Computed values

Cd3S2Se in P3m1 by mBJ → calculated minimum vertical band gap 2.052 eV
W4S5Se3 in P3m1, -0.5% biaxial strain in the (0001) plane by PBE+D3(BJ) → hole effective mass (harmonic mean over directions) 0.860 m_0, energy relative to the unstrained structure 0.989 meV atom⁻¹, mean biaxial stress (tension positive) -1.474 GPa
InScN2 in P4/mmm by PBE+D3(BJ)-ATM (remark: doubtful) → average high-frequency dielectric constant 10.38
WNbS4 in P-6m2, -1% biaxial strain in the (0001) plane by PBE+D3(BJ) → a 3.194 Å, cell parameter along the c axis 12.03 Å, density ρ 6.326 g/cm3, mean nearest-neighbour (NN) spacing 2.429 Å, d_min(W–first shell) 2.414 Å, distance from W to its farthest first-shell neighbor 2.414 Å
MoSeS in P-6m2 by PBE+D3(BJ) → volume per atom 18 A^3/atom
TaMoSe4, nanosheet, on the lattice of HfTaSe4 by GGA-PBE → mean nearest-neighbour (NN) spacing 2.614 Å, thickness excluding van der Waals radii 3.170 Å, average Mo-site bond length (6 nearest neighbors) 2.610 Å
Ba3B2As4 in P212121, at 4 GPa by GGA-PBEsol → a 4.505 Å, unit-cell parameter b 13.11 Å, cell parameter along the c axis 16.33 Å, density ρ 5.051 g/cm3, mean nearest-neighbour (NN) spacing 2.263 Å, d_min(B–first shell) 1.850 Å
EuGe2-type CaSi2, -0.75% biaxial strain in the (11-20) plane by GGA-PBEsol → lowest optical phonon frequency at Γ (imaginary shown as negative) 188.8 cm^-1